DFT results

## Mn2CoIn in F-43m, #216, -0.5% biaxial strain in the (111) plane
r²SCAN results
remark: not the ground state; without LO-TO splitting
maximum zone-center phonon frequency (no LO-TO splitting): 252 cm⁻¹

## Li2MgCdN2 in R3m, #160, on the lattice of Li2MgZnN2
r²SCAN+rVV10 results
computed energy band gap: 1.37 eV

## WNi2 in Immm, #71, -1% biaxial strain in the (001) plane
r²SCAN results
lowest Γ-point phonon frequency excluding acoustic modes (imaginary reported as negative): 146.7 cm⁻¹

## LaAuSe2 in C2/m, on the lattice of LaAuS2
GW (G0W0 from r²SCAN) results
computed smallest valence-to-conduction band gap at the same k-point: 2.108 eV

## Cd2SiS4 in I-42m, #121, on the lattice of Hg2SiS4
GGA-PBEsol results
lowest Γ-point phonon frequency excluding acoustic modes (imaginary reported as negative): 64.08 cm⁻¹
average electronic part of the relative permittivity: 5.492
n∞ (orientational average): 2.344
double refraction (ne − no): 0.014

## VGaRu2 in P4/mmm, #123
GGA-PBEsol results
formation energy: -0.39 eV per atom

## Ga3AlBP5 in Imm2
PET-MAD-S 1.6 (machine-learned potential) results
lowest Γ-point phonon frequency excluding acoustic modes (imaginary reported as negative): 85.43 cm⁻¹
average lattice thermal conductivity at 300 K: 31.72 W/m·K
orientation-averaged phonon thermal conductivity at 300 K for isotopically pure material: 33.05 W/m·K

## beta-TeO3, at 6 GPa
TASK results
computed smallest valence-to-conduction band gap at the same k-point: 2.739 eV